DFT results

monoclinic GeSc5Se5 [C2/m, #12] | HSE06 (remark: doubtful: it includes the strain energy of another functional's geometry) | E_form: -1.8 eV/atom
tetragonal As2CdSi [P-4m2, #115], neutral Cd vacancy, 32-atom host supercell, chemical potentials taken from the elemental phases | r²SCAN+SOC (remark: doubtful: it includes the strain energy of another functional's geometry) | E_form: 1.0 eV
tetragonal Al5CoNb [P4/mmm, #123], neutral Al vacancy (12-fold site), 28-atom host supercell, chemical potentials taken from the elemental phases | r²SCAN+rVV10 | E_form: 1.1 eV
tetragonal Cu4S3Tl [P4/mmm, #123] | OFR2 | N(E) within ~0.4 eV of EF: 0.501 states/eV per atom
(1 0 0)-oriented orthorhombic CuInTe2 surface [Pmn21, #31], 6.6 Å thick | HSE06 | ionization potential: 5.3 eV
Cu4Zn2AlGa3 [Pmm2] | r2SCAN | V/N: 14 Å³ per atom
tetragonal AgGa2LiS4 [I-4, #82] | PBEsol | εs: 9
(11-20)-oriented rhombohedral Li2Na2P2Sr surface [R-3m, #166], 4.4 Å thick | rev-vdW-DF2 | E_vac − E_CBM: 2.6 eV
cubic Fe15Si [Pm-3m, #221], neutral Fe vacancy (site 1 of 4), 32-atom supercell, Fe-rich conditions | PET-OMat-S (machine-learned potential) | E_form: 2.2 eV
SbScV, (001) slab, slab thickness of about 13 Å, indexed in the ordered cell, Sc atoms nearest the surface replaced with Y | r2SCAN | total magnetic moment per atom: 0.2 μ_B/atom
paramontroseite O2V | r²SCAN+rVV10 | total magnetic moment per atom: 0.3 μ_B/atom
(1 0 0)-oriented orthorhombic CaPd2Sn surface [Pna21, #33], 7.5 Å thick | LDA | vacuum work function: 3.2 eV
(1 0 0)-oriented tetragonal AgCl2Cs surface, 5.0 Å thick | r2SCAN | ionization potential: 5.9 eV
trigonal Al3As5Ga5P3 [P3m1, #156], neutral native Ga interstitial, supercell of 48 atoms | LDA (remark: doubtful) | total magnetization of the cell: 0.000 μ_B | largest atomic spin magnetic moment: 0.000 μ_B
hexagonal CdO [P63/m, #176] | HSE06 | calculated minimum direct band gap: 1.494 eV; vs measured: CdO (phase not stated): smallest direct gap = 2.28 eV (100 K, thermoreflectance)
monoclinic F6MgO2V2 [C2, #5], neutral native F interstitial, 33-atom host supercell, chemical potentials taken from the elemental phases | HSE06 (remark: doubtful: it includes the strain energy of another functional's geometry) | E_form: -1.3 eV
tetragonal Ag2NbO6Ta [P4/mmm, #123] | DD-r²SCANH+SOC | calculated electronic band gap: 3.3 eV
rhombohedral Pt3Te8 [R-3, #148], neutral Pt vacancy, supercell of 33 atoms | r2SCAN | N(E) within ~0.4 eV of EF: 0.452 states/eV per atom
(1 0 0)-oriented tetragonal MoSn5 surface [I4/mcm, #140], 10.7 Å thick | HSE06 | N(E) within ~0.2 eV of EF: 0.421 states/eV per atom
Rb2FeSe2O6 [R-3m], neutral Se vacancy, 44-atom cell | HSE06 (remark: doubtful) | calculated width of the largest electronic gap close to EF: 1.211 eV
(1 0 0)-oriented tetragonal Ta8W surface [I4/mmm, #139], 19.6 Å thick | PET-OMAD-S (machine-learned potential) | specific surface energy: 2.7 J/m²
(11-20)-oriented trigonal CoFe5 surface [P-3m1, #164], 4.0 Å thick | r2SCAN | N(E) within ~0.2 eV of EF: 0.856 states/eV per atom | near-EF spin polarization: -65.93 % | largest atomic spin magnetic moment: 2.980 μ_B
orthorhombic In3Te [Pnma, #62] | OFR2 (remark: doubtful: it includes the strain energy of another functional's geometry) | E_form: -0.1 eV/atom
A15 AlMo3 [Pm-3n, #223], Fe substitutional on Mo, with 16.7% iron | r2SCAN | N(E) within ~0.4 eV of EF: 0.611 states/eV per atom